First-principles data

We ran PBEsol ΔSCF on r²SCAN+rVV10 geometries on an N atom (bonded to 2 C and Si, and to Al of the surface; N-C 1.49 Å, N-Si 1.79 Å, N-surface Al 2.22 Å) of intact adsorbed SiMe2(NMe2)2 on amorphous Al2O3 with 7.2 F per nm² (coverage 0.90 per nm²) (remark: its lab check passed, but had no case like this; one small patch, and a learned potential made the glass; the surface is metastable, as it has a lower form) and found that its EB(N 1s) (adsorbate-free surface E_vac = 0, calibrated to one experimental line) is 406.35 eV. When a C atom (in CH3O3S; bonded to 3 H and S) of the adsorbed product of the step OH* + MeSO3H → O3SMe* + H2O on bixbyite-phase Y2O3(111) after hydroxylation, with 3.1 OH/nm² in bridging positions (coverage 0.52 × 10¹⁴ cm⁻²) is calculated with r²SCAN on r²SCAN+rVV10 geometries (remark: the product may have lower forms), the net Bader charge of the carbon atom in the ground state is -0.18 e, the C Bader charge (core-hole state, incl. hole charge) is -1.18 e and the change in adsorbate Bader electron population from the ground state to the core-hole state (overestimates electron transfer) is 0.10. When a hydroxyl's O at interstitial H (charge +1) in a-InGaO (In:Ga = 3:1) is calculated with r²SCAN with half a core hole (remark: such values missed their lab check; a learned potential made the glass; some sites aren't minima in HSE06; some sites include a lasting rearrangement of the glass), the site-to-site variation in the centroid shift of the oxygen K-edge absorption spectrum (1σ, 33 sites) is 0.22 eV, the first-moment (centroid) shift ΔE of the O K-edge absorption versus the same atom in the defect-free host, mean for the 9 sites coordinated to 2 In and 1 Ga is 1.35 eV, the shift of the O K-edge absorption centroid relative to the same atom without the defect, mean over the 17 sites bonded to 3 In is 1.53 eV and the first-moment (centroid) shift ΔE of the O K-edge absorption versus the same atom in the defect-free host, mean for the 3 sites coordinated to 1 In and 1 Ga is 1.27 eV. We ran DD-PBE0 on HSE06 geometries on Fe(Si) in zinc-blende Si0.5Ge0.5 (an ordered alloy, charge -2, spin 2, about Td symmetry, nucleus: Ge with 4 Si at 2.39 to 2.40 Å, 6.06 Å from the atom with the most spin, mean of 12 alike) and found that its atomic spin population (Voronoi partitioning) is 0.017 electrons. We ran r²SCAN+rVV10 on (001)-oriented polar orthorhombic Hf0.5Zr0.5O2 (space group Pca2_1) between short-circuited (110)-oriented molybdenum electrodes (8 cation planes thick, ordered alloy, bcc Mo strained to fit the film, abrupt single-domain model, polarization counted from cubic fluorite, with Zn in place of all the outermost cations and 1 O removed for each outermost cation at its top interface, polarized toward the top interface) (remark: not checked against measurements; the film became distorted at an interface) and found that its fraction of the bulk out-of-plane polarization retained at the center of the film is 102 %. We ran r²SCAN with a full core hole on an O atom (neighbours Zn at 1.89 Å (which has 4 O), In at 2.03 Å (5 O), In at 2.17 Å (6 O)) in amorphous In-Ga-Zn oxide (In:Ga:Zn = 2:2:1) (defect-free, quenched sample 6, 1 eV broadening, energy scale calibrated to ZnO's measured peak) (remark: such values missed their lab check; a learned potential made the glass) and found that its X-ray absorption onset E_onset at the O K edge (0.25 Mb criterion) is 531.10 eV, its O K-edge absorption centroid position in the 528–548 eV window is 538.34 eV, its O K-edge XAS peak position (1st of 3 peaks) is 533.2 eV, its O K-edge XAS peak position (peak 2 of 3) is 536.5 eV and its E_peak (O K-edge absorption, peak 3 of 3) is 542.7 eV. We ran r²SCAN+rVV10 on a 2-atom zinc nucleus on the surface of monolayer MoTe2 (lowest in energy among the heaped or upright isomers) and found that its shortest intracluster Zn–Zn distance is 2.69 Å, its d_min(Te_surf) is 3.07 Å, its cluster charge by Bader (QTAIM) partitioning is 0.18 e, its total Hirshfeld spin moment of the cluster is 0.0 μ_B and its cluster adhesion energy referenced to the unrelaxed gas-phase cluster in its supported shape (positive means bound) is 0.36 eV. When interstitial Mg in InAl3P4 (P-43m) (an ordered alloy) is calculated with r2SCAN, the Bader charge of the Mg atom in charge state +2 is 1.65 e. When the V(Hf)–P(Si) complex in hafnium orthosilicate (HfSiO4) (I41/amd, no. 141) (charge 0, spin 1/2, about C1 symmetry, nucleus: O with 1 Si at 1.63 Å and 2 Hf at 2.10 to 2.33 Å, 2.76 Å from the atom with the most spin) is calculated with r²SCAN on HSE06 geometries (remark: this charge is never the stable one; the sign means little, as η is near 1), the electric quadrupole interaction constant eQV_zz/h of O-17 is 2.67 MHz. We ran PW6B95-D3(BJ)//ωB97X-D3(BJ) on the protonolysis reaction Nb(CH3O)F4(g) + CH3OH(g) → Nb(CH3O)2F3(g) + HF(g) (remark: the same calculation in ωB97M-V missed its lab check on activation energies; the saddle lies below the separated products) and found that its enthalpy of activation at 298 K (singlet pathway, from separated reactants) is -0.4 kJ/mol. When one Ar atom on free-standing monolayer h-BN with a 13-atom hole (the three rings about one B) whose 9 rim atoms each carry one H is calculated with r²SCAN+rVV10 (remark: r2SCAN+rVV10 missed its lab check on the few such cases measured), the physisorption energy (negative if bound) is -0.145 eV. We ran binary-encounter-Bethe (BEB) theory on Hartree-Fock orbitals with an ωB97M-V threshold on gaseous Co(EtCp)(OH) (name: (ethylcyclopentadienyl)(hydroxo)cobalt) (remark: not checked against measurements; its ionization threshold is unsure) and found that its total electron impact ionisation cross-section at 70 eV is 19.5 Å², its total electron impact ionisation cross-section at 100 eV is 19.5 Å², its total electron impact ionisation cross-section at 200 eV is 16.1 Å², its total electron impact ionisation cross-section at 500 eV is 9.87 Å² and its total electron impact ionisation cross-section at 1000 eV is 6.11 Å². When Ta(CH3O)4(NH3)_ads → Ta(CH3OH)(CH3O)3(NH2)_ads on TaN(10-11) (ε phase, N surface termination) is calculated with rev-vdW-DF2 (remark: this method puts whole depositions too far uphill), the reaction energy with each species adsorbed separately is 0.47 eV. We ran ωB97X-D3(BJ) on gaseous Fe(iPr-amd)2⁻ (quartet, anion of: bis(N,N'-diisopropylacetamidinato)iron) (remark: more diffuse functions might bind the anion more; the ion is at best metastable) and found that its ZPE is 13.228 eV. We ran LAK on r²SCAN geometries on an In atom (bonded to 5 O at 2.06 to 2.34 Å) in a-InGaO (In:Ga = 1:2) (defect-free, melt-quenched sample 5) (remark: such values missed their lab check, which had only other elements; a learned potential made the glass) and found that its ¹¹⁵In quadrupolar coupling constant C_Q is -158 MHz. When the reaction AlH(CH3)* → Al(CH3)* + H* on Al-terminated Ni2Al3(10-11) is calculated with RPBE//rev-vdW-DF2, the reaction barrier measured from the adsorbed reactant is 0.27 eV.